Relaxed structures from a DFT study of these cases:
- C on O's site with added H near the interface of amorphous SiO2 on β-Ga2O3(-201)
- C on O's site near the interface of amorphous SiO2 on β-Ga2O3(-201)

They can include metastable forms and reference structures, such as a clean host or a free molecule. Learned potentials proposed many of the starting structures, and made any amorphous part.

A periodic cell (CGa60O155Si33), relaxed in r2SCAN:
249
Lattice="10.5862 0 0 0.3246 10.5813 0 0 0 27.0751" pbc="T T T"
Ga 4.106 6.834 0.294
Ga 7.999 0.594 0.366
Ga 10.271 2.895 0.618
Ga 1.77 4.762 0.678
O 9.788 1.112 0.823
O 3.524 5.161 0.839
O 5.83 7.168 0.895
O 8.051 9.391 0.876
O 8.979 6.547 1.035
O 1.431 3.032 1.115
O 2.08 0.331 1.212
O 10.773 8.892 1.24
Ga 6.381 8.835 1.317
O 6.948 1.633 1.415
O 3.042 8 1.36
O 4.122 2.373 1.465
O 6.297 4.471 1.454
O 5.137 10.107 1.506
O 9.078 3.861 1.561
O 0.838 5.99 1.653
Ga 4.562 4.083 2.211
Ga 9.047 8.447 2.239
Ga 0.167 0.068 2.251
Ga 5.316 1.204 2.335
Ga 7.449 3.237 2.295
Ga 6.586 6.102 2.324
Ga 2.486 2.087 2.396
Ga 1.496 7.538 2.416
Ga 3.537 9.597 2.407
Ga 9.703 5.467 2.521
O 7.212 7.99 2.965
O 9.532 10.048 3.229
O 0.809 1.508 3.287
O 1.731 9.303 3.304
O 2.996 3.664 3.401
O 7.963 5.311 3.435
O 5.095 5.664 3.398
O 10.059 7.288 3.392
O 3.51 0.739 3.464
O 5.782 2.861 3.452
O 6.357 0.081 3.627
O 8.538 2.274 3.64
O 0.158 4.38 3.694
O 4.547 8.518 3.664
O 2.341 6.517 3.764
Ga 8.032 0.591 4.124
Ga 10.249 2.68 4.134
Ga 1.863 4.807 4.237
Ga 4.056 6.857 4.277
Ga 6.204 9.021 4.257
Ga 1.578 9.408 5.198
Ga 3.447 0.926 5.313
Ga 5.581 3.088 5.252
Ga 7.775 5.242 5.281
Ga 9.947 7.333 5.262
O 7.276 3.556 5.833
O 9.476 5.657 5.844
O 1.049 7.762 5.82
O 3.241 9.831 5.847
O 0.085 0.037 5.931
O 5.124 1.417 5.918
O 7.866 0.709 6.003
O 10.139 2.817 5.999
O 6.576 6.412 6.029
O 8.716 8.518 5.954
O 2.302 2.137 6.09
O 4.437 4.251 6.088
O 1.696 4.908 6.093
O 3.845 7.016 6.116
O 5.999 9.147 6.078
Ga 8.386 2.466 6.9
Ga 0.723 1.548 7.047
Ga 9.43 10.03 6.963
Ga 6.106 0.31 7.109
Ga 2.916 3.658 7.15
Ga 10.534 4.565 7.062
Ga 5.052 5.774 7.129
Ga 2.088 6.674 7.086
Ga 7.197 7.919 7.111
Ga 4.227 8.793 7.142
O 9.518 1.173 7.921
O 1.114 3.301 8.128
O 8.965 3.955 8.053
O 3.269 5.398 8.139
O 0.539 6.095 8.092
O 5.42 7.519 8.111
O 2.668 8.217 8.113
O 7.558 9.649 8.075
O 4.853 10.36 8.143
O 10.429 8.947 8.181
O 1.692 0.518 8.333
O 6.942 1.812 8.306
O 6.125 4.667 8.309
O 8.261 6.817 8.268
O 3.991 2.594 8.419
Ga 9.949 7.292 8.82
Ga 7.809 5.135 8.875
Ga 1.493 9.421 8.862
Ga 3.365 0.95 9.015
Ga 5.667 3.029 9.03
Ga 8.603 1.382 9.512
Ga 0.869 3.476 9.982
Ga 3.095 5.491 10.005
Ga 5.183 7.605 9.98
Ga 7.269 9.763 9.98
O 9.011 10.236 10.224
O 6.897 8.043 10.414
O 4.808 5.883 10.482
O 2.577 3.835 10.599
O 10.607 2.04 10.737
O 7.692 5.263 10.734
O 2.049 6.811 10.747
O 9.822 7.423 10.658
O 4.138 8.909 10.692
O 1.273 9.497 10.691
O 2.965 1.155 10.812
O 10.458 4.831 10.761
O 5.895 0.394 10.882
O 5.799 3.183 10.872
C 9.099 2.381 11.011
Ga 10.111 9.289 11.477
Ga 7.97 7.039 11.578
Ga 0.515 6.29 11.715
Ga 8.96 4.183 11.781
Ga 2.644 8.362 11.778
Ga 5.746 4.862 11.851
Ga 1.394 0.655 11.999
Ga 4.592 10.413 11.981
Ga 3.353 2.795 12.07
Ga 6.241 1.849 12.23
O 8.595 8.696 12.398
O 6.372 6.424 12.646
O 10.304 0.136 12.674
O 2.894 9.972 12.737
Ga 9.087 1.5 12.77
O 4.551 1.558 12.841
O 4.139 4.38 12.82
O 0.727 7.885 12.827
O 8.997 5.977 12.886
O 1.794 2.289 12.997
O 1.393 5.153 13.026
O 3.66 7.254 12.993
O 6.817 3.567 13.209
O 5.675 9.368 13.195
O 7.442 0.783 13.327
O 9.6 3.191 13.475
Ga 7.463 9.529 13.528
Ga 3.071 5.673 13.607
Ga 5.392 7.612 13.717
Ga 0.744 3.574 13.82
Si 8.412 6.555 14.371
O 7.388 7.842 14.492
Si 0.556 7.895 14.456
Si 6.956 3.833 14.839
O 9.774 7.207 15.008
O 0.852 9.389 14.953
O 7.776 5.231 15.092
O 1.67 6.886 15.071
O 4.821 7.242 15.401
O 5.482 3.976 15.547
O 0.732 4.234 15.528
O 7.62 2.535 15.558
O 9.195 0.334 15.656
O 3.14 5.17 15.669
Si 1.512 5.541 15.99
Si 0.443 10.431 16.109
O 1.083 1.152 16.309
Si 8.07 1.249 16.412
O 3.192 2.789 16.425
Si 4.149 4.087 16.428
Si 4.829 8.038 16.76
O 3.879 9.378 16.841
O 6.8 0.368 16.915
O 6.354 8.486 17.154
Si 2.069 2.011 17.297
O 0.98 6.014 17.415
O 0.499 9.532 17.445
O 8.884 1.705 17.727
O 4.432 4.561 17.96
O 4.215 7.139 17.984
Si 6.712 9.8 18.015
O 2.969 1.054 18.216
O 8.095 4.152 18.162
O 1.261 2.968 18.335
Si 3.775 10.114 18.295
O 9.117 6.447 18.682
Si 4.84 5.908 18.804
O 6.444 6.118 18.777
Si 10.739 6.302 18.779
O 5.324 10.133 18.843
Si 8.426 2.736 18.86
Si 0.972 9.217 18.957
O 7.966 9.541 19.021
Si 7.879 5.476 19.074
O 2.564 9.434 19.158
O 0.702 7.684 19.363
O 7.043 2.23 19.551
Si 0.587 3.462 19.734
O 0.495 5.074 19.753
O 10.532 10.135 19.834
O 9.682 2.841 19.869
O 4.287 5.916 20.326
Si 8.984 9.823 20.259
O 7.872 4.996 20.62
Si 6.923 1.583 21.042
O 8.084 0.479 21.102
O 1.384 3.075 21.063
O 5.471 0.913 21.264
O 9.082 8.58 21.299
O 3.297 10.319 21.712
Si 4.377 5.611 21.931
Si 7.285 4.376 22.003
O 7.313 2.758 22.077
Si 4.124 0.844 22.155
O 3.531 2.327 22.188
O 5.721 4.743 22.162
Si 2.321 3.364 22.342
O 3.013 4.824 22.341
O 0.874 8.818 22.526
Si 9.812 8.685 22.749
Si 2.153 9.805 22.807
O 4.508 6.9 22.91
O 8.264 4.948 23.145
O 1.179 0.609 23.3
O 9.271 10.041 23.478
O 9.309 7.378 23.567
O 4.558 0.522 23.678
O 1.456 3.124 23.72
O 3.06 9.208 24.002
Si 8.266 6.241 24.115
O 6.727 6.653 24.249
Si 0.917 1.746 24.393
Si 5.215 7.191 24.373
Si 4.401 9.906 24.631
O 5.52 8.771 24.654
O 9.924 1.625 24.751
Si 8.994 0.262 24.878
O 8.724 5.806 25.586
O 4.275 6.672 25.567
O 7.674 0.735 25.651
O 1.671 1.446 25.812
O 9.924 9.702 25.884
O 4.082 10.488 26.109
O 0.242 7.232 26.28
O 1.804 9.389 26.306
Si 2.261 0.179 26.654
O 10.717 4.63 26.689
Si 9.799 6.043 26.745
Si 0.375 8.784 26.664

A periodic cell (CGa60O155Si33, charge +3, net moment 1 μB), relaxed in r2SCAN:
249
Lattice="10.5862 0 0 0.3246 10.5813 0 0 0 27.0751" pbc="T T T"
Ga 8.038 0.544 0.282
Ga 4.132 6.774 0.283
Ga 10.323 2.867 0.537
Ga 1.803 4.737 0.633
O 9.796 1.105 0.803
O 8.087 9.357 0.836
O 3.54 5.134 0.914
O 5.84 7.121 0.907
O 9.037 6.557 1.038
O 2.072 0.345 1.184
O 1.432 3.051 1.188
Ga 6.412 8.797 1.188
O 10.815 8.876 1.205
O 6.983 1.599 1.324
O 3.06 7.965 1.315
O 4.124 2.352 1.413
O 6.339 4.47 1.418
O 5.155 10.062 1.408
O 9.134 3.846 1.505
O 0.872 5.947 1.635
Ga 4.605 4.044 2.149
Ga 0.185 0.059 2.199
Ga 5.346 1.161 2.192
Ga 7.504 3.201 2.165
Ga 9.084 8.395 2.175
Ga 6.626 6.082 2.319
Ga 3.549 9.57 2.313
Ga 2.506 2.058 2.379
Ga 1.51 7.515 2.362
Ga 9.748 5.429 2.482
O 7.246 7.969 2.925
O 9.564 10.007 3.183
O 0.825 1.466 3.309
O 5.828 2.825 3.319
O 1.764 9.266 3.261
O 3.521 0.694 3.393
O 8.019 5.312 3.418
O 10.118 7.258 3.365
O 3.086 3.588 3.481
O 5.168 5.595 3.456
O 6.357 0.101 3.567
O 8.539 2.279 3.597
O 4.551 8.513 3.622
O 0.165 4.366 3.721
O 2.363 6.488 3.737
Ga 8.061 0.57 4.01
Ga 10.253 2.654 4.106
Ga 6.225 9.02 4.141
Ga 1.893 4.769 4.17
Ga 4.085 6.842 4.192
Ga 5.633 3.042 5.062
Ga 1.618 9.355 5.12
Ga 3.424 0.928 5.211
Ga 7.802 5.196 5.234
Ga 10.006 7.251 5.204
O 5.094 1.425 5.835
O 7.27 3.534 5.827
O 1.086 7.725 5.812
O 3.254 9.834 5.82
O 7.949 0.635 5.907
O 9.476 5.624 5.895
O 8.782 8.422 5.924
O 0.458 10.548 5.909
O 10.119 2.776 6.006
O 6.623 6.357 6.05
O 6.064 9.132 5.994
O 2.28 2.108 6.064
O 1.72 4.882 6.063
O 3.891 6.984 6.063
O 4.64 4.053 6.325
Ga 6.173 0.273 6.934
Ga 8.383 2.379 6.911
Ga 9.484 9.954 6.867
Ga 0.734 1.469 6.986
Ga 2.101 6.652 7.033
Ga 7.274 7.873 7.019
Ga 4.271 8.802 7.034
Ga 2.789 3.639 7.135
Ga 10.504 4.512 7.061
Ga 5.079 5.862 7.127
O 9.568 1.107 7.921
O 6.792 1.851 7.923
Ga 5.508 3.119 7.877
O 7.699 9.634 7.949
O 1.062 3.293 8.14
O 8.945 3.884 8.137
O 3.28 5.402 8.067
O 0.563 6.026 8.143
O 5.488 7.602 8.053
O 2.758 8.171 8.116
O 10.486 8.862 8.143
O 4.952 10.333 8.102
O 1.727 0.458 8.32
O 3.849 2.623 8.427
O 8.242 6.808 8.36
O 6.061 4.768 8.451
Ga 9.965 7.246 8.827
Ga 1.538 9.351 8.833
Ga 3.425 0.897 8.928
Ga 7.807 5.093 8.903
Ga 9.439 1.172 9.739
Ga 7.653 9.717 9.765
Ga 3.014 5.602 9.88
Ga 5.18 7.903 9.857
Ga 0.824 3.47 9.998
O 9.369 10.021 10.227
O 4.664 6.211 10.385
O 6.895 8.24 10.46
O 6.731 0.807 10.58
C 7.692 1.656 10.59
O 0.356 1.787 10.551
O 2.5 3.982 10.594
O 1.918 6.854 10.67
O 9.746 7.299 10.722
O 4.136 9.098 10.721
O 1.303 9.482 10.696
O 3.2 1.131 10.77
O 7.583 5.235 10.826
O 10.212 4.567 10.971
O 7.589 2.598 11.454
Ga 5.755 5.258 11.488
Ga 0.453 6.195 11.644
O 5.079 3.627 11.738
Ga 7.944 7.159 11.658
Ga 2.603 8.405 11.703
Ga 10.215 9.182 11.677
Ga 3.441 2.742 11.772
Ga 1.336 0.737 11.892
Ga 8.719 4.253 12.191
Ga 4.43 10.439 12.173
O 8.573 8.777 12.481
O 6.303 6.587 12.6
O 10.248 0.23 12.674
Ga 6.173 2.317 12.836
O 1.895 2.358 12.822
O 2.733 10.031 12.759
O 4.587 1.495 12.912
O 1.373 5.219 12.933
O 3.598 7.345 12.915
O 0.666 7.902 12.861
O 8.854 6.01 13.061
O 5.641 9.413 13.171
O 9.674 3.049 13.352
O 7.404 0.842 13.584
O 7.006 3.79 13.616
Ga 7.397 9.582 13.613
Ga 9.191 1.291 13.677
Ga 0.867 3.606 13.694
Ga 5.301 7.671 13.743
Ga 2.94 5.894 13.792
Si 0.563 7.93 14.506
O 7.3 7.912 14.547
Si 8.381 6.683 14.557
O 0.885 9.431 14.988
O 1.628 6.806 15.072
O 9.74 7.395 15.08
Si 6.99 4.055 15.247
O 0.831 4.182 15.413
O 7.852 5.422 15.44
O 4.689 7.267 15.394
O 9.36 0.646 15.575
O 7.627 2.669 15.832
O 5.477 4.221 15.799
Si 1.433 5.483 16.129
Si 0.593 10.522 16.142
O 1.264 1.2 16.269
O 3.026 5.301 16.36
O 3.35 2.816 16.482
Si 8.134 1.331 16.576
Si 4.15 4.189 16.754
Si 4.8 7.996 16.813
O 6.963 0.285 16.917
O 3.845 9.331 16.908
O 6.346 8.46 17.098
Si 2.208 2.044 17.332
O 0.52 5.994 17.313
O 0.483 9.689 17.485
O 9.012 1.706 17.848
Si 6.763 9.721 18.018
O 4.288 7.084 18.058
O 3.072 1.067 18.247
O 1.349 3.006 18.312
O 8.206 4.181 18.295
O 4.548 4.484 18.292
Si 3.81 10.11 18.35
Si 10.689 6.321 18.847
O 5.383 10.093 18.83
Si 8.558 2.763 18.998
Si 4.89 5.924 19.009
O 6.488 6.145 18.959
O 9.091 6.497 18.992
Si 0.97 9.274 19
O 8.002 9.43 19.011
O 2.558 9.504 19.201
Si 7.895 5.457 19.274
O 0.776 7.705 19.256
O 7.166 2.219 19.612
O 0.651 5.106 19.744
Si 0.746 3.492 19.762
O 10.493 10.119 19.891
O 9.846 2.865 19.958
Si 8.95 9.735 20.305
O 4.298 6.016 20.497
O 7.866 4.868 20.767
O 1.635 3.07 21.016
O 7.939 0.336 21.142
Si 6.883 1.543 21.072
O 5.354 1.034 21.156
O 9.117 8.471 21.298
O 3.255 10.367 21.732
Si 7.249 4.276 22.149
Si 4.387 5.622 22.083
Si 4.137 0.819 22.201
O 7.274 2.657 22.172
O 5.7 4.699 22.282
Si 2.36 3.35 22.441
O 3.034 4.815 22.477
O 0.906 8.782 22.524
O 3.531 2.263 22.554
Si 9.853 8.588 22.746
Si 2.161 9.788 22.84
O 4.548 6.922 23.032
O 8.219 4.851 23.29
O 1.17 0.551 23.417
O 9.26 9.93 23.45
O 4.792 0.248 23.565
O 9.396 7.264 23.559
O 1.306 3.133 23.684
O 3.107 9.173 23.994
Si 8.294 6.212 24.155
O 6.801 6.771 24.269
Si 0.796 1.762 24.383
Si 5.25 7.145 24.5
O 9.794 1.607 24.659
Si 4.42 9.883 24.66
Si 8.945 0.2 24.814
O 5.403 8.685 25.052
O 7.612 0.621 25.594
O 8.731 5.806 25.641
O 4.341 6.416 25.607
O 1.456 1.549 25.884
O 9.944 9.71 25.868
O 3.678 0.161 25.978
O 0.299 7.229 26.261
O 1.833 9.433 26.272
Si 2.2 0.278 26.603
O 0.189 4.618 26.648
Si 0.415 8.791 26.62
Si 9.857 6.044 26.736

A periodic cell (CGa60O155Si33, charge +6), relaxed in r2SCAN:
249
Lattice="10.5862 0 0 0.3246 10.5813 0 0 0 27.0751" pbc="T T T"
Ga 8.063 0.531 0.317
Ga 4.144 6.785 0.299
Ga 10.36 2.832 0.527
Ga 1.831 4.722 0.609
O 9.822 1.077 0.811
O 8.109 9.342 0.849
O 3.574 5.118 0.881
O 5.869 7.109 0.886
O 9.068 6.497 1.004
O 2.093 0.334 1.183
O 1.474 3.034 1.17
Ga 6.428 8.791 1.2
O 10.823 8.845 1.202
O 6.997 1.609 1.326
O 3.068 7.967 1.306
O 5.174 10.066 1.395
O 4.157 2.359 1.454
O 9.165 3.817 1.492
O 6.364 4.462 1.451
O 0.901 5.938 1.619
Ga 0.215 0.043 2.214
Ga 5.386 1.135 2.222
Ga 7.549 3.182 2.199
Ga 4.601 4.079 2.205
Ga 9.103 8.408 2.207
Ga 6.661 6.104 2.336
Ga 3.573 9.571 2.313
Ga 2.502 2.049 2.406
Ga 1.505 7.526 2.36
Ga 9.772 5.405 2.479
O 7.267 7.954 2.924
O 9.598 9.998 3.196
O 0.849 1.466 3.31
O 5.844 2.848 3.328
O 1.79 9.27 3.259
O 3.564 0.71 3.39
O 8.04 5.278 3.41
O 5.17 5.61 3.422
O 10.138 7.239 3.353
O 3.095 3.603 3.456
O 6.408 0.083 3.553
O 8.577 2.259 3.599
O 4.589 8.506 3.597
O 0.198 4.349 3.705
O 2.378 6.486 3.721
Ga 8.105 0.552 4.05
Ga 10.284 2.646 4.143
Ga 1.908 4.772 4.2
Ga 4.098 6.855 4.205
Ga 6.253 9.014 4.162
Ga 5.709 3.021 5.102
Ga 1.663 9.358 5.135
Ga 3.475 0.925 5.232
Ga 7.866 5.187 5.248
Ga 10.054 7.247 5.214
O 5.16 1.395 5.816
O 7.352 3.517 5.822
O 1.149 7.707 5.794
O 3.315 9.819 5.801
O 8.001 0.63 5.925
O 9.543 5.609 5.887
O 8.834 8.423 5.917
O 0.507 10.548 5.915
O 10.174 2.772 6.026
O 6.68 6.348 6.045
O 6.114 9.124 5.999
O 2.333 2.111 6.07
O 1.775 4.878 6.076
O 3.94 6.973 6.063
O 4.707 4.04 6.343
Ga 8.444 2.373 6.948
Ga 9.539 9.944 6.888
Ga 6.225 0.266 6.957
Ga 0.79 1.466 7.009
Ga 7.338 7.863 7.029
Ga 4.325 8.802 7.048
Ga 10.559 4.513 7.093
Ga 5.137 5.856 7.136
Ga 2.153 6.649 7.061
Ga 2.845 3.635 7.162
O 9.626 1.095 7.938
O 6.841 1.851 7.931
Ga 5.561 3.123 7.922
O 5.554 7.599 8.048
O 7.756 9.626 7.953
O 3.343 5.399 8.081
O 2.813 8.168 8.115
O 10.552 8.837 8.143
O 5.002 10.333 8.101
O 1.12 3.295 8.167
O 9.012 3.881 8.164
O 0.624 6.023 8.16
O 1.787 0.449 8.326
O 3.902 2.616 8.444
O 8.32 6.807 8.37
O 6.128 4.772 8.468
Ga 1.594 9.345 8.846
Ga 3.478 0.89 8.947
Ga 7.873 5.098 8.912
Ga 10.039 7.235 8.889
Ga 9.516 1.151 9.763
Ga 7.725 9.705 9.772
Ga 3.102 5.601 9.904
Ga 5.281 7.9 9.858
Ga 0.899 3.476 10.039
O 9.448 9.988 10.225
O 4.755 6.215 10.378
O 6.991 8.221 10.476
O 6.798 0.789 10.579
C 7.76 1.639 10.588
O 0.427 1.787 10.565
O 2.574 3.991 10.615
O 2.013 6.851 10.715
O 4.226 9.099 10.709
O 1.375 9.454 10.711
O 3.257 1.132 10.788
O 7.7 5.221 10.839
O 9.859 7.267 10.781
O 10.408 4.572 11.185
O 7.645 2.6 11.423
Ga 5.852 5.25 11.46
Ga 8.061 7.138 11.667
Ga 2.723 8.404 11.675
Ga 10.287 9.152 11.68
Ga 3.497 2.754 11.79
O 5.128 3.653 11.772
Ga 0.655 6.182 11.806
Ga 1.389 0.739 11.932
Ga 4.484 10.473 12.16
Ga 8.785 4.257 12.26
O 8.655 8.757 12.534
O 6.397 6.56 12.592
O 10.294 0.223 12.66
Ga 6.234 2.314 12.801
O 1.952 2.376 12.845
O 2.8 10.006 12.763
O 4.636 1.517 12.924
O 3.716 7.287 12.894
O 0.673 7.86 12.947
O 8.901 6.003 13.14
O 5.701 9.441 13.131
O 1.744 5.278 13.152
O 9.752 3.037 13.363
O 7.453 0.864 13.547
O 7.091 3.781 13.588
Ga 7.449 9.616 13.585
Ga 9.246 1.293 13.669
Ga 0.949 3.657 13.698
Ga 5.42 7.699 13.685
Ga 2.975 6.351 14.232
O 7.242 7.921 14.542
Si 8.322 6.677 14.585
Si 0.427 8.007 14.565
O 0.788 9.511 14.969
Si 6.956 4.038 15.21
O 9.636 7.436 15.168
O 1.491 6.952 15.265
O 4.519 7.289 15.293
O 0.598 4.241 15.405
O 7.747 5.437 15.469
O 9.268 0.641 15.572
O 5.378 4.182 15.623
O 7.516 2.659 15.856
O 2.969 5.252 15.911
Si 1.291 5.474 16.119
Si 0.473 10.531 16.184
O 1.135 1.2 16.363
O 3.163 2.833 16.413
Si 8.034 1.307 16.565
Si 4.061 4.147 16.573
Si 4.662 8.013 16.764
O 6.868 0.249 16.888
O 3.714 9.339 16.866
O 6.213 8.439 17.016
Si 2.109 2.053 17.375
O 0.639 5.896 17.47
O 0.357 9.602 17.465
O 8.928 1.651 17.838
O 4.147 7.055 17.967
Si 6.66 9.679 17.972
O 4.358 4.511 18.109
O 3.058 1.101 18.23
O 8.177 4.147 18.249
Si 3.712 10.12 18.319
O 1.287 3.028 18.37
O 6.395 6.071 18.787
O 5.282 10.031 18.795
Si 4.795 5.893 18.895
Si 10.63 6.296 18.934
O 9.024 6.478 18.922
Si 8.49 2.73 18.97
Si 0.858 9.256 18.993
O 7.886 9.366 18.976
Si 7.816 5.438 19.181
O 2.442 9.543 19.16
O 0.697 7.694 19.326
O 7.075 2.219 19.566
Si 0.641 3.474 19.818
O 0.508 5.087 19.882
O 10.37 10.11 19.861
O 9.75 2.818 19.967
Si 8.832 9.704 20.266
O 4.269 5.948 20.415
O 7.736 4.895 20.693
Si 6.792 1.538 21.017
O 7.806 0.301 21.101
O 5.25 1.061 21.101
O 1.531 3.027 21.064
O 9.023 8.457 21.283
O 3.166 10.391 21.704
Si 4.333 5.59 22.012
O 7.207 2.652 22.118
Si 7.19 4.27 22.082
Si 4.053 0.84 22.158
O 5.636 4.675 22.279
O 2.968 4.826 22.436
Si 2.289 3.357 22.452
O 0.831 8.8 22.496
O 3.475 2.281 22.565
Si 9.78 8.593 22.714
Si 2.092 9.79 22.812
O 4.548 6.894 22.977
O 8.178 4.859 23.205
O 9.2 9.936 23.435
O 4.725 0.26 23.519
O 1.143 0.54 23.467
O 9.335 7.277 23.555
O 1.271 3.143 23.726
O 3.063 9.145 23.945
Si 8.277 6.178 24.121
O 6.767 6.699 24.33
Si 0.765 1.768 24.408
Si 5.225 7.132 24.454
Si 4.37 9.876 24.604
O 9.759 1.596 24.681
Si 8.928 0.18 24.806
O 5.388 8.686 24.952
O 7.599 0.587 25.624
O 8.752 5.725 25.59
O 4.278 6.481 25.588
O 3.647 0.126 25.945
O 1.423 1.543 25.912
O 9.931 9.687 25.855
O 0.292 7.203 26.232
O 1.813 9.417 26.262
Si 2.18 0.262 26.602
O 0.219 4.585 26.631
Si 0.399 8.759 26.613
Si 9.872 5.997 26.693
